Simulation summary

Within DFT-r2SCAN, W3NbSe8 (space group #44) (remark: doubtful: it includes the strain energy of another functional's geometry) is found to have an E_f of -0.66 eV per atom.